DFT results

An O atom (bonded to 3 Ga; 3.06 Å from the defect) at an O vacancy (charge 0; the missing O was bonded to 2 Ga and 1 Zn; nearest metals Ga at 1.5 Å, Ga at 1.7 Å, Zn at 2.6 Å, Zn at 3.2 Å and Ga at 3.6 Å) in amorphous Ga-Zn oxide (Ga:Zn = 2:1) was studied in DFT (r2SCAN) (remark: such values missed their lab check; a learned potential made the glass), where its quadrupole coupling C_Q of ¹⁷O equals 5.96 MHz and its field-gradient asymmetry η equals 0.16.